Simulation summary

When a neutral Sn-on-Cu antisite (next to 2 Cu, 6 Pd and 4 Sn) in Pd2CuSn (Pmmm) (32-atom cell) is calculated with r2SCAN meta-GGA, the mean outward shift of the defect site's first shell of neighbours is 0.077 Å and the largest shift of a host atom is 0.184 Å.
When the neutral tellurium vacancy (V_Te) (site 2 of 4) in TiMo3Te8 (Pmm2) (24-atom simulation cell) is calculated with r2SCAN+rVV10, the mean outward shift of the defect site's first shell of neighbours is -0.049 Å and the largest shift of a host atom is 0.063 Å.
We ran r2SCAN meta-GGA on the neutral phosphorus vacancy (V_P) in ordered AlP0.25As0.25Sb0.5 (P3m1) (32-atom simulation cell) and found that its mean outward shift of the defect site's first shell of neighbours is -0.077 Å and its largest shift of a host atom is 0.453 Å.
When a neutral In vacancy in InHS (P-1) (24-atom cell) is calculated with rVV10, the mean outward shift of the defect site's first shell of neighbours is -0.767 Å and the largest shift of a host atom is 1.357 Å.
We ran rev-vdW-DF2 on a neutral W vacancy in WMoO4 (P-6m2) (under +2% of biaxial strain in the (0001) plane, 24-atom cell) and found that its mean outward shift of the defect site's first shell of neighbours is 0.102 Å and its largest shift of a host atom is 0.146 Å.
We ran r2SCAN meta-GGA on the neutral gold vacancy (V_Au) (8-fold site) in Sr2Au3Ga4Bi (P-4m2) (30-atom simulation cell) and found that its mean outward shift of the defect site's first shell of neighbours is 0.101 Å and its largest shift of a host atom is 0.346 Å.
When the neutral tellurium vacancy (V_Te) (next to 2 Bi and 4 In) in In3BiTe4 (I4/mmm) (32-atom simulation cell) is calculated with r2SCAN meta-GGA, the mean outward shift of the defect site's first shell of neighbours is -0.356 Å and the largest shift of a host atom is 1.694 Å.
We ran r2SCAN meta-GGA on a neutral P-on-Ni antisite in NiSiP2 (P-4m2) (32-atom cell) and found that its mean outward shift of the defect site's first shell of neighbours is 0.074 Å and its largest shift of a host atom is 0.188 Å.
When the neutral oxygen vacancy (V_O) (next to 1 Cr and 2 Sc) in Sc2IrCrO8 (Cmmm) (24-atom simulation cell) is calculated with r2SCAN meta-GGA, the mean outward shift of the defect site's first shell of neighbours is 0.210 Å and the largest shift of a host atom is 0.350 Å.
When the neutral aluminum vacancy (V_Al) (10-fold site) in Ag2Cu3Al8 (Cmmm) (26-atom simulation cell) is calculated with r2SCAN meta-GGA, the mean outward shift of the defect site's first shell of neighbours is -0.021 Å and the largest shift of a host atom is 0.213 Å.
We ran GGA-PBEsol on a neutral Ni vacancy (next to 8 Cu and 4 Ni) in CoNi4Cu3 (P2/m) (32-atom cell) and found that its mean outward shift of the defect site's first shell of neighbours is -0.018 Å and its largest shift of a host atom is 0.039 Å.
We ran r2SCAN meta-GGA on the neutral silicon vacancy (Vac_Si) (next to 2 Si, 2 Ti and 2 V) in TiTa2VSi8 (C2) (36-atom simulation cell) and found that its mean outward shift of the defect site's first shell of neighbours is -0.044 Å and its largest shift of a host atom is 0.336 Å.